Relaxed structures from a DFT study of a neutral N atom on Si's site in clean Si(001)-2×1, strained by −1.5% in its plane

They can include metastable forms and reference structures, such as a clean host or a free molecule. Learned potentials proposed many of the starting structures, and made any amorphous part.

A slab (H32NSi223, net moment 1 μB), relaxed in r2SCAN+rVV10 with the first 64 atoms held:
256
Lattice="15.1441 0 0 0 15.1441 0 0 0 32.5" pbc="T T F"
H 1.122 1.893 6
H 2.664 1.893 6
H 4.908 1.893 6
H 6.45 1.893 6
H 8.694 1.893 6
H 10.236 1.893 6
H 12.48 1.893 6
H 14.022 1.893 6
H 1.122 5.679 6
H 2.664 5.679 6
H 4.908 5.679 6
H 6.45 5.679 6
H 8.694 5.679 6
H 10.236 5.679 6
H 12.48 5.679 6
H 14.022 5.679 6
H 1.122 9.465 6
H 2.664 9.465 6
H 4.908 9.465 6
H 6.45 9.465 6
H 8.694 9.465 6
H 10.236 9.465 6
H 12.48 9.465 6
H 14.022 9.465 6
H 1.122 13.251 6
H 2.664 13.251 6
H 4.908 13.251 6
H 6.45 13.251 6
H 8.694 13.251 6
H 10.236 13.251 6
H 12.48 13.251 6
H 14.022 13.251 6
Si 0 1.893 6.98
Si 3.786 1.893 6.98
Si 7.572 1.893 6.98
Si 11.358 1.893 6.98
Si 0 5.679 6.98
Si 3.786 5.679 6.98
Si 7.572 5.679 6.98
Si 11.358 5.679 6.98
Si 0 9.465 6.98
Si 3.786 9.465 6.98
Si 7.572 9.465 6.98
Si 11.358 9.465 6.98
Si 0 13.251 6.98
Si 3.786 13.251 6.98
Si 7.572 13.251 6.98
Si 11.358 13.251 6.98
Si 0 0 8.354
Si 3.786 0 8.354
Si 7.572 0 8.354
Si 11.358 0 8.354
Si 0 3.786 8.354
Si 3.786 3.786 8.354
Si 7.572 3.786 8.354
Si 11.358 3.786 8.354
Si 0 7.572 8.354
Si 3.786 7.572 8.354
Si 7.572 7.572 8.354
Si 11.358 7.572 8.354
Si 0 11.358 8.354
Si 3.786 11.358 8.354
Si 7.572 11.358 8.354
Si 11.358 11.358 8.354
Si 1.893 0 9.735
Si 5.678 0 9.728
Si 9.465 0 9.723
Si 13.252 0 9.728
Si 1.893 3.787 9.724
Si 5.679 3.786 9.728
Si 9.465 3.786 9.721
Si 13.251 3.787 9.728
Si 1.893 7.572 9.725
Si 5.679 7.572 9.728
Si 9.465 7.572 9.72
Si 13.251 7.572 9.727
Si 1.893 11.357 9.724
Si 5.679 11.358 9.728
Si 9.465 11.358 9.72
Si 13.251 11.358 9.728
Si 1.893 1.902 11.106
Si 5.678 1.894 11.103
Si 9.465 1.895 11.092
Si 13.253 1.894 11.103
Si 1.893 5.679 11.097
Si 5.679 5.68 11.103
Si 9.465 5.679 11.089
Si 13.251 5.68 11.103
Si 1.893 9.465 11.097
Si 5.679 9.464 11.103
Si 9.465 9.465 11.089
Si 13.251 9.464 11.103
Si 1.893 13.242 11.106
Si 9.465 13.249 11.092
Si 5.677 13.25 11.103
Si 13.253 13.25 11.103
Si 0 1.904 12.482
Si 3.787 1.903 12.483
Si 7.577 1.893 12.468
Si 11.353 1.894 12.469
Si 0.004 5.68 12.473
Si 3.783 5.68 12.474
Si 7.58 5.679 12.468
Si 11.349 5.68 12.468
Si 0.004 9.464 12.473
Si 3.783 9.465 12.474
Si 7.58 9.464 12.468
Si 11.349 9.465 12.468
Si 0 13.24 12.482
Si 3.787 13.241 12.483
Si 7.577 13.25 12.468
Si 11.353 13.25 12.469
Si 0.008 0 13.84
Si 3.773 0 13.842
Si 7.58 0 13.839
Si 11.343 0 13.838
Si 7.586 3.787 13.841
Si 11.352 3.788 13.842
Si 0.003 7.572 13.847
Si 3.776 7.572 13.848
Si 7.582 7.572 13.841
Si 11.338 7.572 13.841
Si 7.586 11.356 13.841
Si 11.352 11.357 13.842
Si 3.795 3.8 13.864
Si 15.142 3.801 13.864
Si 3.795 11.345 13.864
Si 15.142 11.343 13.863
Si 1.89 0 15.235
Si 5.677 0 15.189
Si 9.46 0 15.234
Si 13.247 0 15.185
Si 1.897 3.788 15.237
Si 5.708 3.81 15.224
Si 9.469 3.776 15.23
Si 13.232 3.812 15.225
Si 1.888 7.572 15.235
Si 5.684 7.572 15.199
Si 9.459 7.572 15.241
Si 13.236 7.572 15.196
Si 5.708 11.334 15.224
Si 13.232 11.332 15.225
Si 1.897 11.356 15.237
Si 9.469 11.368 15.23
Si 13.251 1.893 16.549
Si 13.251 13.251 16.548
Si 1.893 1.894 16.615
Si 5.685 1.894 16.554
Si 9.466 1.889 16.619
Si 1.891 5.681 16.615
Si 5.716 5.714 16.602
Si 9.463 5.667 16.609
Si 13.211 5.719 16.604
Si 5.716 9.43 16.603
Si 13.211 9.426 16.604
Si 1.891 9.464 16.615
Si 9.463 9.477 16.609
Si 5.686 13.25 16.553
Si 1.893 13.25 16.616
Si 9.466 13.255 16.619
Si 3.822 1.894 17.95
Si 7.541 1.888 17.96
Si 11.396 1.886 17.952
Si 15.11 1.893 17.952
Si 3.822 5.678 17.953
Si 7.601 5.709 18.024
Si 11.324 5.711 18.024
Si 15.106 5.679 17.954
Si 7.601 9.436 18.025
Si 11.323 9.433 18.024
Si 3.822 9.466 17.953
Si 15.106 9.465 17.954
Si 3.822 13.25 17.95
Si 7.541 13.257 17.96
Si 11.396 13.257 17.951
Si 15.11 13.251 17.952
Si 3.867 0 19.317
Si 7.557 0 19.336
Si 11.444 -0.001 19.329
Si 15.116 0 19.322
Si 3.818 3.785 19.323
Si 7.503 3.779 19.334
Si 11.388 3.776 19.323
Si 15.064 3.785 19.323
Si 3.895 7.572 19.308
Si 15.067 7.572 19.311
Si 3.818 11.359 19.323
Si 7.503 11.366 19.334
Si 11.388 11.368 19.322
Si 15.064 11.359 19.323
Si 7.814 7.572 19.483
Si 11.136 7.572 19.495
N 9.46 7.572 20.531
Si 1.924 0 20.58
Si 9.511 -0.001 20.596
Si 1.865 3.787 20.584
Si 9.446 3.874 20.586
Si 1.915 7.571 20.581
Si 9.447 11.27 20.586
Si 1.865 11.357 20.584
Si 5.706 0 20.793
Si 13.291 0 20.803
Si 5.647 3.787 20.802
Si 13.223 3.79 20.799
Si 5.786 7.573 20.776
Si 13.189 7.572 20.786
Si 5.647 11.357 20.803
Si 13.222 11.355 20.799
Si 9.483 5.969 21.691
Si 9.485 9.176 21.69
Si 1.892 1.891 21.931
Si 9.475 1.938 21.931
Si 1.889 5.681 21.933
Si 1.89 9.462 21.932
Si 9.476 13.206 21.933
Si 1.892 13.252 21.932
Si 5.665 1.887 22.205
Si 13.252 1.896 22.208
Si 5.649 5.702 22.183
Si 13.259 5.694 22.191
Si 5.65 9.442 22.183
Si 13.259 9.451 22.191
Si 13.252 13.248 22.209
Si 5.665 13.257 22.206
Si 7.701 5.681 23.307
Si 11.214 5.91 23.318
Si 11.215 9.235 23.319
Si 7.703 9.461 23.305
Si 7.665 1.978 23.436
Si 7.665 13.163 23.438
Si 3.682 1.778 23.481
Si 11.266 1.796 23.473
Si 0.098 2.005 23.476
Si 0.093 5.572 23.479
Si 3.68 5.804 23.485
Si 3.681 9.344 23.484
Si 0.093 9.568 23.477
Si 0.098 13.136 23.478
Si 11.267 13.349 23.474
Si 3.682 13.369 23.482
Si 10.392 3.861 24.027
Si 10.397 11.284 24.032
Si 8.542 -0.001 24.244
Si 2.802 3.789 24.215
Si 0.988 7.57 24.227
Si 8.635 7.57 24.207
Si 2.802 11.358 24.216
Si 0.984 15.142 24.221
Si 8.201 3.883 24.718
Si 8.203 11.258 24.718
Si 3.196 0.002 24.982
Si 10.765 0.001 24.964
Si 0.588 3.787 24.968
Si 3.2 7.574 24.993
Si 10.855 7.573 24.989
Si 0.587 11.352 24.968

A slab (H32NSi223, net moment 1 μB), relaxed in r2SCAN+rVV10 with the first 64 atoms held:
256
Lattice="15.1441 0 0 0 15.1441 0 0 0 32.5" pbc="T T F"
H 1.122 1.893 6
H 2.664 1.893 6
H 4.908 1.893 6
H 6.45 1.893 6
H 8.694 1.893 6
H 10.236 1.893 6
H 12.48 1.893 6
H 14.022 1.893 6
H 1.122 5.679 6
H 2.664 5.679 6
H 4.908 5.679 6
H 6.45 5.679 6
H 8.694 5.679 6
H 10.236 5.679 6
H 12.48 5.679 6
H 14.022 5.679 6
H 1.122 9.465 6
H 2.664 9.465 6
H 4.908 9.465 6
H 6.45 9.465 6
H 8.694 9.465 6
H 10.236 9.465 6
H 12.48 9.465 6
H 14.022 9.465 6
H 1.122 13.251 6
H 2.664 13.251 6
H 4.908 13.251 6
H 6.45 13.251 6
H 8.694 13.251 6
H 10.236 13.251 6
H 12.48 13.251 6
H 14.022 13.251 6
Si 0 1.893 6.98
Si 3.786 1.893 6.98
Si 7.572 1.893 6.98
Si 11.358 1.893 6.98
Si 0 5.679 6.98
Si 3.786 5.679 6.98
Si 7.572 5.679 6.98
Si 11.358 5.679 6.98
Si 0 9.465 6.98
Si 3.786 9.465 6.98
Si 7.572 9.465 6.98
Si 11.358 9.465 6.98
Si 0 13.251 6.98
Si 3.786 13.251 6.98
Si 7.572 13.251 6.98
Si 11.358 13.251 6.98
Si 0 0 8.354
Si 3.786 0 8.354
Si 7.572 0 8.354
Si 11.358 0 8.354
Si 0 3.786 8.354
Si 3.786 3.786 8.354
Si 7.572 3.786 8.354
Si 11.358 3.786 8.354
Si 0 7.572 8.354
Si 3.786 7.572 8.354
Si 7.572 7.572 8.354
Si 11.358 7.572 8.354
Si 0 11.358 8.354
Si 3.786 11.358 8.354
Si 7.572 11.358 8.354
Si 11.358 11.358 8.354
Si 1.893 0 9.735
Si 5.678 0 9.728
Si 9.465 0 9.723
Si 13.252 0 9.728
Si 1.893 3.787 9.724
Si 5.679 3.786 9.728
Si 9.465 3.786 9.72
Si 13.251 3.786 9.728
Si 1.893 7.572 9.725
Si 5.679 7.572 9.727
Si 9.465 7.572 9.72
Si 13.251 7.572 9.728
Si 1.893 11.357 9.724
Si 5.679 11.358 9.728
Si 9.465 11.358 9.721
Si 13.251 11.358 9.728
Si 1.893 1.902 11.106
Si 5.678 1.894 11.103
Si 9.465 1.895 11.092
Si 13.253 1.894 11.103
Si 1.893 5.679 11.097
Si 5.68 5.68 11.103
Si 9.465 5.679 11.089
Si 13.251 5.68 11.103
Si 1.893 9.465 11.097
Si 5.68 9.464 11.103
Si 9.465 9.465 11.089
Si 13.251 9.464 11.103
Si 1.893 13.242 11.106
Si 9.465 13.249 11.092
Si 5.678 13.25 11.103
Si 13.253 13.25 11.103
Si -0.001 1.903 12.483
Si 3.786 1.904 12.482
Si 7.577 1.894 12.469
Si 11.353 1.894 12.468
Si 0.003 5.679 12.474
Si 3.783 5.681 12.473
Si 7.581 5.679 12.468
Si 11.35 5.68 12.468
Si 0.003 9.464 12.474
Si 3.782 9.464 12.473
Si 7.581 9.465 12.468
Si 11.35 9.465 12.468
Si -0.001 13.241 12.483
Si 3.787 13.241 12.482
Si 7.577 13.25 12.469
Si 11.353 13.251 12.468
Si 0.013 0 13.842
Si 3.778 0 13.84
Si 7.588 0 13.838
Si 11.35 0 13.839
Si 7.579 3.787 13.842
Si 11.344 3.788 13.841
Si 0.01 7.572 13.848
Si 3.783 7.572 13.847
Si 7.592 7.572 13.841
Si 11.348 7.572 13.841
Si 7.579 11.356 13.842
Si 11.344 11.357 13.841
Si 3.788 3.801 13.863
Si 15.135 3.799 13.864
Si 3.788 11.343 13.864
Si 15.135 11.344 13.864
Si 1.896 0 15.235
Si 5.683 0 15.185
Si 9.47 0 15.234
Si 13.253 0 15.189
Si 1.889 3.788 15.237
Si 5.698 3.813 15.225
Si 9.461 3.776 15.23
Si 13.222 3.81 15.224
Si 1.898 7.572 15.235
Si 5.694 7.572 15.196
Si 9.471 7.572 15.241
Si 13.246 7.572 15.199
Si 5.699 11.332 15.225
Si 13.222 11.334 15.224
Si 1.889 11.356 15.237
Si 9.461 11.369 15.23
Si 5.679 1.894 16.549
Si 5.679 13.251 16.549
Si 1.893 1.894 16.616
Si 9.464 1.889 16.619
Si 13.244 1.894 16.553
Si 1.895 5.681 16.615
Si 5.719 5.719 16.604
Si 9.467 5.667 16.609
Si 13.214 5.714 16.603
Si 5.719 9.425 16.604
Si 13.214 9.43 16.602
Si 1.895 9.464 16.615
Si 9.467 9.477 16.609
Si 1.893 13.25 16.615
Si 9.464 13.255 16.619
Si 13.245 13.25 16.553
Si 3.82 1.893 17.952
Si 7.534 1.887 17.951
Si 11.389 1.887 17.96
Si 15.108 1.895 17.95
Si 3.825 5.679 17.954
Si 7.607 5.712 18.024
Si 11.329 5.708 18.025
Si 15.109 5.679 17.953
Si 7.606 9.433 18.024
Si 11.329 9.436 18.024
Si 3.824 9.465 17.954
Si 15.108 9.466 17.953
Si 3.82 13.251 17.952
Si 7.534 13.258 17.952
Si 11.389 13.257 17.96
Si 15.108 13.25 17.95
Si 3.814 0 19.322
Si 7.487 0.001 19.329
Si 11.373 0 19.336
Si 15.064 0 19.317
Si 3.866 3.785 19.323
Si 7.542 3.777 19.323
Si 11.427 3.779 19.334
Si 15.112 3.786 19.324
Si 3.863 7.572 19.311
Si 15.036 7.572 19.308
Si 3.866 11.359 19.323
Si 7.542 11.368 19.323
Si 11.428 11.365 19.333
Si 15.113 11.359 19.323
Si 7.794 7.572 19.496
Si 11.116 7.572 19.482
N 9.47 7.573 20.532
Si 1.862 0 20.58
Si 9.419 0 20.596
Si 1.921 3.787 20.584
Si 9.483 3.874 20.587
Si 1.871 7.573 20.582
Si 9.484 11.27 20.585
Si 1.921 11.358 20.584
Si 5.639 0 20.803
Si 13.224 0 20.792
Si 5.708 3.789 20.799
Si 13.283 3.787 20.802
Si 5.741 7.572 20.786
Si 13.144 7.571 20.776
Si 5.708 11.355 20.799
Si 13.283 11.357 20.802
Si 9.446 5.968 21.691
Si 9.448 9.175 21.69
Si 1.894 1.892 21.932
Si 9.454 1.937 21.933
Si 1.896 5.682 21.932
Si 1.897 9.463 21.933
Si 9.455 13.206 21.931
Si 1.894 13.253 21.931
Si 5.678 1.896 22.209
Si 13.266 1.888 22.206
Si 5.671 5.694 22.191
Si 13.281 5.702 22.183
Si 13.281 9.442 22.182
Si 5.671 9.45 22.191
Si 5.678 13.248 22.209
Si 13.265 13.257 22.205
Si 11.228 5.683 23.307
Si 7.715 5.909 23.32
Si 7.716 9.235 23.317
Si 11.229 9.463 23.306
Si 11.265 1.98 23.438
Si 11.265 13.165 23.436
Si 0.104 1.775 23.482
Si 7.663 1.795 23.474
Si 3.688 2.008 23.477
Si 3.693 5.576 23.478
Si 0.105 5.8 23.484
Si 0.106 9.341 23.484
Si 3.693 9.571 23.479
Si 3.688 13.139 23.476
Si 7.664 13.348 23.473
Si 0.104 13.367 23.481
Si 8.532 3.86 24.033
Si 8.539 11.284 24.027
Si 2.802 0.001 24.22
Si 10.388 0.001 24.244
Si 0.985 3.786 24.216
Si 2.797 7.574 24.227
Si 10.295 7.574 24.207
Si 0.983 11.356 24.216
Si 10.726 3.886 24.718
Si 10.73 11.26 24.719
Si 0.59 -0.001 24.982
Si 8.165 -0.001 24.964
Si 3.199 3.792 24.968
Si 0.584 7.57 24.992
Si 8.074 7.573 24.989
Si 3.197 11.356 24.968

A slab (H32NSi223, net moment 1 μB), relaxed in r2SCAN+rVV10 with the first 64 atoms held:
256
Lattice="15.1441 0 0 0 15.1441 0 0 0 32.5" pbc="T T F"
H 1.122 1.893 6
H 2.664 1.893 6
H 4.908 1.893 6
H 6.45 1.893 6
H 8.694 1.893 6
H 10.236 1.893 6
H 12.48 1.893 6
H 14.022 1.893 6
H 1.122 5.679 6
H 2.664 5.679 6
H 4.908 5.679 6
H 6.45 5.679 6
H 8.694 5.679 6
H 10.236 5.679 6
H 12.48 5.679 6
H 14.022 5.679 6
H 1.122 9.465 6
H 2.664 9.465 6
H 4.908 9.465 6
H 6.45 9.465 6
H 8.694 9.465 6
H 10.236 9.465 6
H 12.48 9.465 6
H 14.022 9.465 6
H 1.122 13.251 6
H 2.664 13.251 6
H 4.908 13.251 6
H 6.45 13.251 6
H 8.694 13.251 6
H 10.236 13.251 6
H 12.48 13.251 6
H 14.022 13.251 6
Si 0 1.893 6.98
Si 3.786 1.893 6.98
Si 7.572 1.893 6.98
Si 11.358 1.893 6.98
Si 0 5.679 6.98
Si 3.786 5.679 6.98
Si 7.572 5.679 6.98
Si 11.358 5.679 6.98
Si 0 9.465 6.98
Si 3.786 9.465 6.98
Si 7.572 9.465 6.98
Si 11.358 9.465 6.98
Si 0 13.251 6.98
Si 3.786 13.251 6.98
Si 7.572 13.251 6.98
Si 11.358 13.251 6.98
Si 0 0 8.354
Si 3.786 0 8.354
Si 7.572 0 8.354
Si 11.358 0 8.354
Si 0 3.786 8.354
Si 3.786 3.786 8.354
Si 7.572 3.786 8.354
Si 11.358 3.786 8.354
Si 0 7.572 8.354
Si 3.786 7.572 8.354
Si 7.572 7.572 8.354
Si 11.358 7.572 8.354
Si 0 11.358 8.354
Si 3.786 11.358 8.354
Si 7.572 11.358 8.354
Si 11.358 11.358 8.354
Si 5.678 -0.001 9.728
Si 13.253 -0.001 9.728
Si 1.893 3.788 9.726
Si 5.678 3.787 9.729
Si 9.465 3.786 9.721
Si 13.251 3.787 9.729
Si 1.893 7.576 9.724
Si 5.679 7.574 9.728
Si 9.465 7.573 9.72
Si 13.251 7.574 9.728
Si 1.893 11.357 9.723
Si 5.679 11.357 9.728
Si 9.465 11.358 9.721
Si 13.251 11.357 9.728
Si 1.893 15.138 9.733
Si 9.465 15.142 9.722
Si 1.893 1.895 11.098
Si 5.676 1.892 11.103
Si 9.465 1.892 11.089
Si 13.254 1.892 11.103
Si 1.893 5.685 11.095
Si 5.678 5.682 11.103
Si 9.465 5.681 11.089
Si 13.251 5.682 11.103
Si 1.893 9.468 11.098
Si 5.679 9.466 11.105
Si 9.465 9.466 11.09
Si 13.251 9.466 11.105
Si 1.893 13.238 11.108
Si 5.677 13.25 11.103
Si 9.465 13.248 11.093
Si 13.254 13.25 11.104
Si 0.006 1.897 12.478
Si 3.781 1.897 12.479
Si 7.577 1.89 12.465
Si 11.353 1.891 12.466
Si 0.005 5.688 12.473
Si 3.781 5.689 12.474
Si 7.58 5.683 12.467
Si 11.35 5.683 12.467
Si 0.004 9.466 12.476
Si 3.782 9.469 12.477
Si 7.581 9.465 12.47
Si 11.349 9.466 12.471
Si 0 13.235 12.485
Si 3.787 13.237 12.485
Si 7.576 13.249 12.468
Si 11.354 13.249 12.469
Si 0.01 3.799 13.847
Si 3.781 3.799 13.847
Si 7.585 3.786 13.831
Si 11.352 3.787 13.833
Si 7.583 7.574 13.845
Si 11.338 7.575 13.845
Si 7.586 11.357 13.844
Si 11.353 11.358 13.845
Si 0.011 15.138 13.842
Si 3.772 15.139 13.844
Si 7.581 15.141 13.84
Si 11.343 15.142 13.839
Si 0.002 7.579 13.854
Si 3.776 7.581 13.854
Si 3.797 11.345 13.874
Si 15.14 11.341 13.873
Si 1.896 3.801 15.239
Si 5.691 3.805 15.192
Si 9.468 3.779 15.218
Si 13.246 3.804 15.195
Si 1.888 7.58 15.244
Si 5.685 7.582 15.205
Si 9.459 7.572 15.247
Si 13.234 7.579 15.203
Si 5.713 11.331 15.236
Si 13.228 11.325 15.237
Si 1.897 11.357 15.246
Si 9.469 11.371 15.231
Si 1.891 15.141 15.242
Si 5.677 15.138 15.19
Si 9.461 15.141 15.237
Si 13.249 15.136 15.184
Si 5.672 1.901 16.532
Si 13.263 1.896 16.529
Si 1.894 1.901 16.609
Si 9.466 1.893 16.607
Si 1.89 5.692 16.63
Si 5.694 5.697 16.57
Si 9.461 5.66 16.606
Si 13.229 5.698 16.573
Si 5.734 9.434 16.627
Si 13.194 9.426 16.63
Si 1.89 9.47 16.631
Si 9.464 9.485 16.611
Si 1.894 13.249 16.63
Si 5.694 13.248 16.565
Si 13.247 13.246 16.558
Si 9.469 13.251 16.628
Si 3.82 1.911 17.943
Si 7.526 1.904 17.929
Si 11.409 1.889 17.924
Si 15.113 1.901 17.944
Si 3.827 5.692 17.958
Si 7.56 5.698 17.978
Si 11.358 5.692 17.979
Si 15.097 5.69 17.959
Si 3.828 9.471 17.964
Si 15.099 9.467 17.968
Si 7.55 13.248 17.981
Si 11.395 13.24 17.97
Si 15.105 13.248 17.964
Si 3.83 13.252 17.962
Si 7.625 9.42 18.053
Si 11.3 9.41 18.055
Si 3.862 0.017 19.309
Si 7.543 0.031 19.312
Si 11.458 0.014 19.306
Si 15.118 0.01 19.316
Si 3.821 3.798 19.326
Si 7.5 3.784 19.314
Si 11.391 3.769 19.303
Si 15.065 3.79 19.32
Si 3.917 7.585 19.326
Si 15.038 7.58 19.333
Si 3.828 11.362 19.342
Si 15.054 11.358 19.345
Si 7.513 11.356 19.371
Si 11.388 11.353 19.361
Si 7.873 7.514 19.453
Si 11.068 7.506 19.465
N 9.464 7.281 20.284
Si 9.51 0.182 20.536
Si 1.924 0.007 20.576
Si 1.865 3.797 20.584
Si 9.447 3.897 20.564
Si 1.913 7.568 20.572
Si 1.867 11.364 20.589
Si 9.451 11.51 20.628
Si 5.702 0.038 20.779
Si 13.294 0.021 20.795
Si 5.656 3.813 20.799
Si 13.22 3.799 20.788
Si 5.838 7.582 20.776
Si 13.125 7.575 20.786
Si 5.661 11.367 20.833
Si 13.216 11.359 20.842
Si 9.464 6.004 21.566
Si 1.892 1.899 21.925
Si 1.889 5.688 21.943
Si 1.885 9.46 21.919
Si 1.897 13.262 21.934
Si 9.513 13.461 21.873
Si 9.48 2.035 21.951
Si 5.665 1.916 22.207
Si 13.252 1.912 22.207
Si 5.671 5.723 22.192
Si 13.242 5.696 22.186
Si 13.226 9.442 22.233
Si 5.663 9.452 22.217
Si 5.65 13.298 22.191
Si 13.263 13.283 22.214
Si 9.493 10.107 22.47
Si 7.767 5.772 23.228
Si 11.161 5.924 23.234
Si 7.683 13.342 23.365
Si 11.255 13.436 23.432
Si 3.679 1.801 23.477
Si 11.281 1.834 23.509
Si 0.101 2.011 23.476
Si 7.652 2.065 23.467
Si 0.077 5.575 23.48
Si 3.694 5.823 23.488
Si 3.667 9.344 23.473
Si 0.096 9.559 23.464
Si 0.104 13.149 23.485
Si 3.683 13.393 23.497
Si 11.334 9.217 23.635
Si 7.565 9.379 23.608
Si 10.345 3.881 24.006
Si 0.993 0.01 24.229
Si 8.632 0.127 24.243
Si 2.803 3.815 24.216
Si 0.985 7.565 24.23
Si 2.805 11.368 24.207
Si 10.684 11.338 24.329
Si 8.4 11.374 24.396
Si 8.486 7.512 24.593
Si 8.164 3.985 24.722
Si 3.206 0.029 24.992
Si 10.837 0.045 25.016
Si 0.587 3.795 24.967
Si 3.197 7.585 25
Si 0.591 11.349 24.953
Si 10.836 7.422 25.068
